Simulation summary

Compound, System, Theory, Remark, Result
interstitial H in the GeO2/Ge(001) interface region, "6.3 Å into the Ge from interface 1, bonded to 2 Ge at charge +1, bonded to 1 Ge at charge -1", TASK, one site in one model; a metastable level in HSE06; the same calculation in HSE06 missed its lab check, (+1/0) charge transition level above the Ge VBM 0.52 eV
oxygen vacancy (V_O) in the vicinity of the Al2O3/Ge(001) interface, "3.5 Å into the amorphous Al2O3 from interface 1, the upper (001) face of Ge against Al2O3, at a site bonded to 3 Al", DFT-HSE06, one site in one model; a metastable level; this method missed its lab check, "(+1/0) charge transition level above the Ge VBM 0.60 eV; E_c − E(+1/0), Ge 0.06 eV; (+1/0) charge transition level above the VBM of amorphous Al2O3 2.87 eV; trap depth below the conduction band of amorphous Al2O3, +1/0 transition 2.56 eV"